Simulation summary

- intermetallic TaNi$_{7}$ in P-6m2: DFT-PBEsol (remark: doubtful: the average over energy may be far from the value at the Fermi level itself, and can even change the other way) electronic DOS in a window of about ±0.2 eV centered on the Fermi energy 1.460 states/eV per atom
- HgO (mercury oxide) in Pm-3m, same cell size and shape as CdO: PBEsol+SOC electronic DOS in a window of about ±0.2 eV centered on the Fermi energy 0.490 states/eV per atom, mean carrier speed at the Fermi energy 2.025 10⁵ m/s
- LaYO$_{3}$ (lanthanum yttrium oxide) in Imma, -1% (100) biaxial strain: DFT-r2SCAN electron band mass 0.94 m_0
- B4P3As in R3m: GFN1-xTB (tight binding) incompressibility 161 GPa
- 1T-SiTe$_{2}$, uniaxial [1-100] strain of +1.2%: HSE06+D3(BJ) (remark: doubtful: the k-mesh, or the interpolation on it, may be too coarse) electronic DOS in a window of about ±0.2 eV centered on the Fermi energy 0.311 states/eV per atom
- RbAgSiF6 in P312: DFT (LDA) theoretical lowest direct bandgap 3.143 eV
- YCo$_{2}$P$_{2}$ (yttrium cobalt phosphide) in I4/mmm: DFT-HSE06 theoretical E$_{gap}$ 0.00 eV
- Ga$_{5}$B$_{3}$N$_{7}$As in P3m1: HISS theoretical E$_{gap}$ 0.00 eV
- Si$_{9}$C$_{7}$ in P3m1: optB88-vdW electronic DOS in a window of about ±0.4 eV centered on the Fermi energy 0.199 states/eV per atom
- BaHSeI in P6$_{3}$mc: DFT-HSE06 electron band mass 0.68 m_0
- intermetallic Mo$_{2}$RhCo in P4/mmm: MACE-MPA-0 (machine-learned potential) average volume per atom 13.9 Å³ per atom
- intermetallic Pt$_{2}$AuCu$_{2}$Pd$_{3}$ in C2/m, uniaxial [010] strain of +3.6%: DFT-PBEsol electronic DOS in a window of about ±0.2 eV centered on the Fermi energy 0.827 states/eV per atom, E$_{strain}$ 7.001 meV atom⁻¹, uniaxial tensile stress (negative in compression) 4.793 GPa
- MgAuSb (magnesium gold antimonide) in F-43m, (001) in-plane biaxial strain of +2%, no out-of-plane cell relaxation: PET-OMAD-S (machine-learned potential) (remark: without LO-TO splitting) top zone-centre optical mode 186 cm⁻¹
- Zn$_{3}$Pb$_{3}$S$_{2}$Se$_{4}$ in Cm: DFT-PBEsol average volume per atom 27.8 Å³ per atom
- MnSn2 in I4/mmm: DFT-HSE06 (remark: not the ground state; doubtful: it relaxed to a cell whose proportions differ from the given one's by over 8%) net spin moment 1.42 μB/atom
- TlSbSeTe in R3m: DFT-r2SCAN (remark: doubtful: the gap is so narrow that the bands may be inverted) direction-averaged hole mass m$_{h}$ (harmonic mean) 0.140 m_0
- Ti3NbCN3 in Amm2: PET-OMat-S (machine-learned potential) softest optical mode frequency at q = 0 (negative if unstable) 150.9 cm⁻¹
- PbBeZn2Te4 in P3m1: HLE17 direction-averaged hole mass m$_{h}$ (harmonic mean) 0.431 m_0
- Ba$_{2}$CaO$_{3}$ (barium calcium oxide) in P-3m1: DFT-HSE06 theoretical E$_{gap}$ 3.70 eV
- GeP$_{2}$O$_{6}$F$_{2}$ in P-3: r2SCAN+D3(BJ) average volume per atom 11.8 Å³ per atom
- CdSnO$_{3}$ (cadmium tin oxide) in R-3c: LAK strong-absorption onset (α = 10 μm⁻¹) 3.643 eV, optical reflectance for 589 nm light 12.70 %, n(589 nm) 2.108, extinction coefficient κ (λ = 589 nm) 0.004, n(193 nm) 2.237, extinction coefficient κ (λ = 193 nm) 0.532
- intermetallic MnNi$_{5}$Ag$_{6}$ in Immm: vdW-DF-cx (remark: doubtful: it includes the strain energy of another functional's geometry) formation energy per atom 0.29 eV per atom
- Zr$_{3}$Hf$_{3}$GeSi$_{2}$ in P-62m, same cell size and shape as Hf$_{3}$Ti$_{3}$GeSi$_{2}$: DFT-PBEsol stiffness matrix element C33 266.1 GPa, stiffness matrix element C44 109.9 GPa, Poisson's ratio ν$_{H}$ in the Hill approximation 0.328, polycrystalline P-wave velocity 5.600 km s⁻¹, v$_{t}$ (polycrystal) 2.833 km s⁻¹, Debye temperature from elastic wave velocities 368.2 K
- PdNbNO in P4/nmm, same cell size and shape as NbNiNO: PBEsol+DMFT highest long-lived on-site d-electron moment in the paramagnetic (PM) phase 0.012 Bohr magnetons, maximum short-time (τ = 0) d-shell moment 0.677 Bohr magnetons
- Pt$_{2}$VSSe$_{5}$ in P3m1: BEEF-vdW (remark: doubtful: it relaxed to a cell whose proportions differ from the given one's by over 8%) net spin moment 0.13 μB/atom
- SnSr$_{4}$GeO$_{8}$ in Cmmm: MS0 (remark: doubtful: it includes the strain energy of another functional's geometry) formation energy per atom -2.60 eV per atom
- Zn$_{2}$SnO$_{4}$ (zinc tin oxide) in I-42d, 2.5 GPa: DFT-r2SCAN theoretical lowest direct bandgap 1.327 eV
- Ca$_{2}$Cu$_{3}$AlGe$_{4}$ (calcium copper aluminum germanide) in P-4m2: DFT-r2SCAN cell length a 4.046 Å, lattice parameter c 10.78 Å, ρ 5.537 g/cm^3, ⟨d$_{NN}$⟩ 2.585 Å
- C$_{6}$H$_{18}$Si$_{2}$Se in C2/c: PBE0 theoretical E$_{gap}$ 6.16 eV
- Co$_{2}$B (cobalt boride) in I4/mcm: DFT-HSE06 electronic DOS in a window of about ±0.4 eV centered on the Fermi energy 0.230 states/eV per atom, spin polarization near the Fermi level -27.14 %, Voigt–Reuss–Hill shear modulus 127.6 GPa, polycrystalline Young's modulus (Hill) 329.6 GPa, stiffness matrix element C11 463.6 GPa, stiffness matrix element C12 161.3 GPa
- TiV2NbO8 in P2/m: DFT-HSE06 max. atomic spin moment m$_{s}$ 1.412 Bohr magnetons
- intermetallic V$_{6}$Cu$_{3}$Ag in Amm2, +1% (100) biaxial strain: DFT-PBEsol average volume per atom 13.1 Å³ per atom